{"formula": "ordered Ta0.5Nb0.5Bi", "sg": "Pc", "xc": "DFT-PBEsol", "atomic volume [A^3/atom]": 22}
{"formula": "CsCl-type cobalt monosilicide", "xc": "WC", "atomic volume [A^3/atom]": 10}